First-principles data

- Br2Ni4S3 (R-3m): r²SCAN+rVV10 formation energy per atom -0.5 eV/atom